Calculated properties

tetragonal Sn₄Pt₃MnBa₂ [P-4m2, tetragonal] by PBEsol → density of states within about 0.4 eV of the Fermi level 0.568 states/eV per atom, spin polarisation near the Fermi level -5.44 %, largest spin moment on one atom 3.649 μB
Zr6CrN7 [R-3m] by r2SCAN → density of states within about 0.4 eV of the Fermi level 0.295 states/eV per atom, spin polarisation near the Fermi level -5.34 %, largest spin moment on one atom 2.402 μB
monoclinic zirconium disilicide [P2₁/m, monoclinic] by PBEsol → density of states within about 0.4 eV of the Fermi level 0.274 states/eV per atom, shear modulus (Hill average) 102.5 GPa, Young's modulus (Hill average) 245.6 GPa, Poisson's ratio (Hill average) 0.197, longitudinal speed of sound in a polycrystal 7.373 km/s, transverse speed of sound in a polycrystal 4.527 km/s; vs measured: ZrSi2 (Cmcm): Young's modulus 259.97 GPa, Poisson's ratio 0.22
tetragonal PtCo₂ [I4/mmm, tetragonal], neutral carbon interstitial, supercell size: 27 atoms by r2SCAN → density of states within about 0.4 eV of the Fermi level 0.837 states/eV per atom, spin polarisation near the Fermi level -60.93 %, net spin moment of the cell 35.26 μB, largest spin moment on one atom 1.998 μB
monoclinic Al₂Zn₃Ag₂ [C2/m, monoclinic] by PBEsol → density of states within about 0.4 eV of the Fermi level 0.306 states/eV per atom
Ti2Mn2Rh2GaAl [P-4m2], neutral Rh-on-Ti antisite (site 2 of 2), 32-atom cell by r2SCAN (remark: doubtful: the cells may be in different spin or electronic states, so their differences needn't come from the stated change) → density of states within about 0.4 eV of the Fermi level 0.745 states/eV per atom, spin polarisation near the Fermi level -24.83 %, net spin moment of the cell 20.86 μB, largest spin moment on one atom 3.593 μB
triclinic barium bismuthate [P-1, triclinic] by WC → density of states within about 0.4 eV of the Fermi level 0.074 states/eV per atom
monoclinic WTiSi₄ [C2/m, monoclinic] by optPBE-vdW → density of states within about 0.4 eV of the Fermi level 0.433 states/eV per atom
A15 AuNb₃ by SCAN+rVV10 → density of states within about 0.4 eV of the Fermi level 1.147 states/eV per atom
tetragonal Ga₂CuIr₂MnTi₂ [P-4m2, tetragonal], tin-on-gallium substitution, site fraction 1/8 by HSE06 → density of states within about 0.4 eV of the Fermi level 0.250 states/eV per atom
monoclinic GaCuMg₄ [C2/c, monoclinic] by LDA (VWN) → density of states within about 0.4 eV of the Fermi level 0.395 states/eV per atom
hexagonal IrLa₂Ge₃ [P6/mmm, hexagonal] by PBEsol → density of states within about 0.4 eV of the Fermi level 0.437 states/eV per atom
orthorhombic AlInZnZr [Pmmm, orthorhombic], lithium-on-zinc substitution, site fraction 1/8 by HSE06 → density of states within about 0.4 eV of the Fermi level 0.239 states/eV per atom
tetragonal InLaO [P4/nmm, tetragonal], neutral indium-on-lanthanum antisite defect, supercell size: 24 atoms by AM05 → density of states within about 0.4 eV of the Fermi level 0.385 states/eV per atom
trigonal strontium disilicide [P-3m1, trigonal] by r2SCAN → density of states within about 0.4 eV of the Fermi level 0.183 states/eV per atom, shear modulus (Hill average) 42.97 GPa, Young's modulus (Hill average) 104.6 GPa, elastic constant C11 144.5 GPa, elastic constant C12 41.68 GPa, elastic constant C13 29.42 GPa
Hf10MoGe5 [C2/m], close pair by HSE06 → density of states within about 0.4 eV of the Fermi level 0.452 states/eV per atom
orthorhombic Ag₄Pt₁₁Ir [Amm2, orthorhombic], dopants close together by HSE06 → density of states within about 0.4 eV of the Fermi level 0.580 states/eV per atom
AlB2-type TiB2 [P6/mmm], Bi substituting for Ti, 1 in 8 by PBEsol → density of states within about 0.4 eV of the Fermi level 0.223 states/eV per atom
hexagonal InPt₂Ba [P6₃/mmc, hexagonal], rubidium-on-barium substitution, site fraction 1/8 by PBEsol → density of states within about 0.4 eV of the Fermi level 0.406 states/eV per atom
cubic IrGe₂ [Fm-3m, cubic] by HSEsol → density of states within about 0.4 eV of the Fermi level 0.365 states/eV per atom
orthorhombic Ga₄CoCa [Cmcm, orthorhombic] by vdW-DF → density of states within about 0.4 eV of the Fermi level 0.599 states/eV per atom
orthorhombic CrWB [Pnma, orthorhombic] by r2SCAN → density of states within about 0.4 eV of the Fermi level 0.611 states/eV per atom
Pt7Cu [Fm-3m], Pb substituting for Pt (next to 2 Cu and 10 Pt), 3.57% Pb by PBEsol → density of states within about 0.4 eV of the Fermi level 1.081 states/eV per atom
orthorhombic AlCoTi [Cmcm, orthorhombic], neutral vacant titanium site, supercell size: 36 atoms by BEEF-vdW → density of states within about 0.4 eV of the Fermi level 0.868 states/eV per atom
trigonal RhHfP [P31m, trigonal], neutral vacant phosphorus site (next to 6 Hf and 3 Rh), supercell size: 27 atoms by PBEsol → density of states within about 0.4 eV of the Fermi level 0.553 states/eV per atom
trigonal TiHfN [P3m1, trigonal], carbon-on-nitrogen substitution, site fraction 1/9 by HSEsol → density of states within about 0.4 eV of the Fermi level 0.530 states/eV per atom
inverse Heusler CoMn₂Ge [F-43m, cubic] by MS-PBEl (remark: doubtful) → density of states within about 0.4 eV of the Fermi level 0.459 states/eV per atom, spin polarisation near the Fermi level 90.77 %, largest spin moment on one atom 2.984 μB
tetragonal NbTiPb₂O₆ [P4/mmm, tetragonal], zirconium-on-titanium substitution, site fraction 1/4 by HSE06 → density of states within about 0.4 eV of the Fermi level 0.246 states/eV per atom
tetragonal Al₃Ru₂ [I4/mmm, tetragonal] by r²SCAN+rVV10 → density of states within about 0.4 eV of the Fermi level 0.295 states/eV per atom
θ-CuAl₂, manganese-on-copper substitution, doped with 25% manganese by v2-sregTM → density of states within about 0.4 eV of the Fermi level 0.449 states/eV per atom, spin polarisation near the Fermi level -12.32 %, net spin moment of the cell 2.161 μB, largest spin moment on one atom 2.164 μB
rhombohedral PdPt₂RuLa₆ [R3, rhombohedral], neutral hydrogen interstitial, supercell size: 30 atoms by optB88-vdW → density of states within about 0.4 eV of the Fermi level 0.796 states/eV per atom
orthorhombic Zn₃Au₂Y₃ [Cmcm, orthorhombic] by PBEsol → density of states within about 0.4 eV of the Fermi level 0.769 states/eV per atom, shear modulus (Hill average) 22.17 GPa, Young's modulus (Hill average) 61.13 GPa, Poisson's ratio (Hill average) 0.379, longitudinal speed of sound in a polycrystal 3.633 km/s, transverse speed of sound in a polycrystal 1.604 km/s